LAK on r2SCAN geometries predicts that an O atom (bonded to 3 Ga at 1.88 to 1.96 Å) in amorphous In-Ga oxide (In:Ga = 1:2) (defect-free, quenched sample 3) (remark: such values missed their lab check; a learned potential made the glass) has a ¹⁷O QCC (C_Q) of 5.94 MHz. HSE06 on r2SCAN geometries predicts that an O atom (bonded to 2 Ga and 1 Zn; 3.44 Å from the defect) at an O vacancy holding one H (charge -1; as H on metal; the missing O was bonded to 1 Ga and 3 Zn; nearest metals Ga at 1.8 Å, Zn at 2.0 Å, Zn at 2.0 Å, Zn at 2.6 Å and In at 3.3 Å) in amorphous 1:3:6 indium-gallium-zinc oxide (remark: such values missed their lab check; a learned potential made the glass; it may ionize in a larger cell; metals trap two of the electrons, and in HSE06 such forms are almost never as stable as charge +1) has a ¹⁷O QCC (C_Q) of 4.85 MHz. DFT (r2SCAN) gives an O atom (bonded to 4 Zn; 2.91 Å from the defect) at an O vacancy holding one H (charge -1; as H on metal; the missing O was bonded to 5 Zn; nearest metals Zn at 2.0 Å, Zn at 2.0 Å, Zn at 2.2 Å, Zn at 2.4 Å and Zn at 2.5 Å) in amorphous gallium zinc oxide with an atomic Ga:Zn ratio of 1:5 (remark: such values missed their lab check; a learned potential made the glass; it may ionize in a larger cell; metals trap two of the electrons, and in HSE06 such forms are almost never as stable as charge +1; the sign means little, as η is near 1) a ¹⁷O QCC (C_Q) of -3.24 MHz and an EFG asymmetry parameter η of 0.96. LAK on r2SCAN geometries predicts that an O atom (bonded to 3 In and 1 Ga; 3.60 Å from the defect) at interstitial H (charge -1; as a hydroxyl; nearest metals Zn at 2.6 Å, In at 2.6 Å, In at 2.9 Å, In at 2.9 Å and In at 3.0 Å) in amorphous In-Ga-Zn oxide (In:Ga:Zn = 2:1:2) (remark: such values missed their lab check; a learned potential made the glass; it may ionize in a larger cell; metals trap two of the electrons, and in HSE06 such forms are almost never as stable as charge +1) has a ¹⁷O QCC (C_Q) of 1.86 MHz. LAK on r2SCAN geometries predicts that an O atom (of a hydroxyl; neighbours Ga at 1.90 Å (which has 5 O), Zn at 2.10 Å (4 O), Zn at 2.13 Å (4 O); H at 0.993 Å; 0.99 Å from the defect) at interstitial H (charge +1; as a hydroxyl; nearest metals Ga at 2.3 Å, Zn at 2.4 Å, Zn at 2.5 Å, Zn at 2.5 Å and Ga at 2.9 Å) in reduced-density amorphous InGaZnO4 (ρ = 5.53 g cm⁻³) (remark: such values missed their lab check; a learned potential made the glass) has a ¹⁷O QCC (C_Q) of -5.51 MHz and an EFG asymmetry parameter η of 0.67. r2SCAN with semicore states gives an O atom (bonded to 2 Ga and 1 Zn at 1.84 to 1.98 Å) in amorphous gallium zinc oxide with an atomic Ga:Zn ratio of 2:1 (defect-free, melt-quenched sample 4) (remark: such values missed their lab check; a learned potential made the glass) a ¹⁷O QCC (C_Q) of -2.05 MHz. HSE06 on r2SCAN geometries predicts that an O atom (bonded to 3 In; 3.77 Å from the defect) at an O vacancy (charge 0; the missing O was bonded to 3 In and 1 Ga; nearest metals In at 2.0 Å, In at 2.1 Å, In at 2.1 Å, Ga at 2.3 Å and Ga at 4.0 Å) in amorphous In-Ga oxide (In:Ga = 2:1) (remark: such values missed their lab check; a learned potential made the glass; it may ionize in a larger cell) has a ¹⁷O QCC (C_Q) of -5.84 MHz. HSE06 on r2SCAN geometries predicts that an O atom (bonded to 2 Ga and 1 Zn; 3.38 Å from the defect) at an O vacancy (charge +2; the missing O was bonded to 1 Ga and 3 Zn; nearest metals Ga at 2.1 Å, Zn at 2.2 Å, Zn at 2.3 Å, Zn at 2.4 Å and Zn at 3.7 Å) in amorphous Ga-Zn oxide (Ga:Zn = 1:1) (remark: such values missed their lab check; a learned potential made the glass) has a ¹⁷O QCC (C_Q) of 5.13 MHz. HSE06 on r2SCAN geometries predicts that an O atom (bonded to 3 Ga; 3.33 Å from the defect) at interstitial H (charge -1; as a hydroxyl; nearest metals Ga at 2.4 Å, Zn at 2.5 Å, Zn at 2.5 Å, Ga at 2.6 Å and Ga at 2.7 Å) in amorphous Ga-Zn oxide (Ga:Zn = 5:1) (remark: such values missed their lab check; a learned potential made the glass; metals trap two of the electrons; includes a lasting rearrangement of the glass) has a ¹⁷O QCC (C_Q) of 6.67 MHz. DFT (r2SCAN) gives an O atom (bonded to 3 In; 2.51 Å from the defect) at an O vacancy (charge +2; the missing O was bonded to 4 In and 1 Zn; nearest metals In at 2.3 Å, In at 2.3 Å, Zn at 2.4 Å, In at 2.4 Å and In at 2.5 Å) in amorphous indium zinc oxide with an atomic In:Zn ratio of 2:1 (remark: such values missed their lab check; a learned potential made the glass) a ¹⁷O QCC (C_Q) of 5.13 MHz and an EFG asymmetry parameter η of 0.17. DFT (r2SCAN) predicts that an O atom (bonded to 2 In and 2 Zn; 2.73 Å from the defect) at an O vacancy (charge 0; the missing O was bonded to 1 In and 3 Zn; nearest metals Zn at 1.5 Å, Zn at 1.7 Å, Zn at 1.8 Å, In at 2.8 Å and In at 2.9 Å) in amorphous indium zinc oxide with an atomic In:Zn ratio of 1:2 (remark: such values missed their lab check; a learned potential made the glass) has a ¹⁷O QCC (C_Q) of 2.16 MHz and an EFG asymmetry parameter η of 0.31. DFT (r2SCAN) predicts that an O atom (bonded to 1 In and 2 Ga; 2.63 Å from the defect) at interstitial H (charge -1; as H on metal; nearest metals In at 1.8 Å, In at 2.0 Å, Ga at 2.8 Å, Ga at 2.8 Å and In at 3.2 Å) in amorphous In-Ga oxide (In:Ga = 1:5) (remark: such values missed their lab check; a learned potential made the glass; usually not the lowest form at this charge; includes a lasting rearrangement of the glass) has a ¹⁷O QCC (C_Q) of 5.65 MHz and an EFG asymmetry parameter η of 0.52. r2SCAN with semicore states gives an O atom (bonded to 1 In, 1 Ga and 1 Zn at 1.84 to 2.07 Å) in amorphous 1:2:1 indium-gallium-zinc oxide (defect-free, melt-quenched sample 7) (remark: such values missed their lab check; a learned potential made the glass) a ¹⁷O QCC (C_Q) of -3.81 MHz. DFT (r2SCAN) gives an O atom (bonded to 2 Ga and 1 Zn; 3.54 Å from the defect) at interstitial H (charge -1; as a hydroxyl; nearest metals Zn at 2.5 Å, Zn at 2.6 Å, Ga at 2.7 Å, Zn at 2.7 Å and Ga at 2.7 Å) in amorphous gallium zinc oxide with an atomic Ga:Zn ratio of 1:2 (remark: such values missed their lab check; a learned potential made the glass; metals trap two of the electrons, and in HSE06 such forms are almost never as stable as charge +1; includes a lasting rearrangement of the glass) a ¹⁷O QCC (C_Q) of 4.84 MHz and an EFG asymmetry parameter η of 0.52. LAK on r2SCAN geometries predicts that an O atom (bonded to 3 In and 1 Zn; 2.74 Å from the defect) at an O vacancy holding one H (charge +1; as H on metal; the missing O was bonded to 2 In and 2 Zn; nearest metals Zn at 1.8 Å, In at 2.0 Å, In at 2.5 Å, Zn at 2.7 Å and In at 3.5 Å) in amorphous 2:1:3 indium-gallium-zinc oxide (remark: such values missed their lab check; a learned potential made the glass; the sign means little, as η is near 1) has a ¹⁷O QCC (C_Q) of -0.95 MHz. LAK on r2SCAN geometries gives an O atom (bonded to 3 In and 1 Ga; 2.46 Å from the defect) at an O vacancy holding two H (charge +2; as one H on metal and a hydroxyl; the missing O was bonded to 2 In and 1 Ga; nearest metals Ga at 1.8 Å, In at 2.0 Å, In at 2.3 Å, In at 3.2 Å and In at 3.5 Å) in amorphous 10:1:1 indium-gallium-zinc oxide (remark: such values missed their lab check; a learned potential made the glass) a ¹⁷O QCC (C_Q) of -3.77 MHz. DFT (r2SCAN) gives an O atom (bonded to 2 In and 2 Ga; 3.38 Å from the defect) at an O vacancy (charge +2; the missing O was bonded to 2 In and 1 Ga; nearest metals Ga at 1.7 Å, In at 2.1 Å, In at 2.3 Å, In at 3.2 Å and Ga at 3.3 Å) in amorphous 3:1:1 indium-gallium-zinc oxide (remark: such values missed their lab check; a learned potential made the glass) a ¹⁷O QCC (C_Q) of -2.48 MHz and an EFG asymmetry parameter η of 0.69. r2SCAN with semicore states gives an O atom (bonded to 2 In and 2 Zn at 1.97 to 2.25 Å) in amorphous indium zinc oxide with an atomic In:Zn ratio of 1:1 (defect-free, melt-quenched sample 6) (remark: such values missed their lab check; a learned potential made the glass) a ¹⁷O QCC (C_Q) of -1.48 MHz. HSE06 on r2SCAN geometries gives an O atom (bonded to 3 In; 2.92 Å from the defect) at an O vacancy (charge +2; the missing O was bonded to 3 In and 1 Zn; nearest metals Zn at 2.1 Å, In at 2.5 Å, In at 2.6 Å, In at 2.8 Å and Zn at 3.1 Å) in amorphous 5:1:3 indium-gallium-zinc oxide (remark: such values missed their lab check; a learned potential made the glass; includes a lasting rearrangement of the glass) a ¹⁷O QCC (C_Q) of 4.75 MHz. HSE06 on r2SCAN geometries gives an O atom (bonded to 1 Ga and 3 Zn; 3.11 Å from the defect) at interstitial H (charge +1; as a hydroxyl; nearest metals Ga at 2.4 Å, In at 2.6 Å, Zn at 2.9 Å, In at 3.1 Å and In at 3.2 Å) in amorphous In-Ga-Zn oxide (In:Ga:Zn = 5:1:6) (remark: such values missed their lab check; a learned potential made the glass) a ¹⁷O QCC (C_Q) of 1.93 MHz. DFT (r2SCAN) gives an O atom (bonded to 3 In; 3.43 Å from the defect) at an O vacancy (charge +2; the missing O was bonded to 1 In, 2 Ga and 1 Zn; nearest metals In at 2.3 Å, Zn at 2.4 Å, Ga at 2.6 Å, Ga at 2.7 Å and Ga at 3.1 Å) in amorphous 3:2:1 indium-gallium-zinc oxide (remark: such values missed their lab check; a learned potential made the glass) a ¹⁷O QCC (C_Q) of 5.30 MHz and an EFG asymmetry parameter η of 0.47. LAK on r2SCAN geometries gives an O atom (bonded to 1 In, 1 Ga and 1 Zn at 1.91 to 2.14 Å) in amorphous 2:3:1 indium-gallium-zinc oxide (defect-free, melt-quenched sample 7) (remark: such values missed their lab check; a learned potential made the glass) a ¹⁷O QCC (C_Q) of 2.82 MHz. r2SCAN with semicore states predicts that an O atom (bonded to 3 In at 2.09 to 2.11 Å) in amorphous 4:1:1 indium-gallium-zinc oxide (defect-free, melt-quenched sample 5) (remark: such values missed their lab check; a learned potential made the glass) has a ¹⁷O QCC (C_Q) of 4.55 MHz. LAK on r2SCAN geometries gives an O atom (bonded to 1 In, 1 Ga and 2 Zn at 1.87 to 2.24 Å) in amorphous In-Ga-Zn oxide (In:Ga:Zn = 1:3:2) (defect-free, quenched sample 8) (remark: such values missed their lab check; a learned potential made the glass) a ¹⁷O QCC (C_Q) of -1.32 MHz. LAK on r2SCAN geometries gives an O atom (bonded to 2 In and 2 Ga at 1.87 to 2.33 Å) in amorphous indium gallium oxide with an atomic In:Ga ratio of 1:1 (defect-free, melt-quenched sample 7) (remark: such values missed their lab check; a learned potential made the glass) a ¹⁷O QCC (C_Q) of 3.49 MHz. DFT (r2SCAN) predicts that an O atom (bonded to 3 Ga; 3.93 Å from the defect) at interstitial H (charge -1; as a hydroxyl; nearest metals Ga at 2.4 Å, Ga at 2.5 Å, Ga at 2.8 Å, Ga at 3.0 Å and Ga at 3.0 Å) in amorphous Ga2O3 (remark: such values missed their lab check; a learned potential made the glass; metals trap two of the electrons; includes a lasting rearrangement of the glass) has a ¹⁷O QCC (C_Q) of 4.82 MHz and an EFG asymmetry parameter η of 0.88. LAK on r2SCAN geometries predicts that an O atom (bonded to 3 Ga; 3.73 Å from the defect) at an O vacancy holding one H (charge -1; as H on metal; the missing O was bonded to 1 In, 1 Ga and 1 Zn; nearest metals Zn at 2.2 Å, Ga at 2.2 Å, In at 2.5 Å, Ga at 2.8 Å and Zn at 3.1 Å) in amorphous 1:4:1 indium-gallium-zinc oxide (remark: such values missed their lab check; a learned potential made the glass; it may ionize in a larger cell; metals trap two of the electrons, and in HSE06 such forms are almost never as stable as charge +1) has a ¹⁷O QCC (C_Q) of 4.05 MHz.